First-principles data

formula & symmetry & system & method & remark & largest atomic magnetic moment in the local density approximation [μ_B] \\
\hline
FeTbSi & P4/nmm & compare: mixture & DFT (LDA) & 4f moments left out & 0.00 \\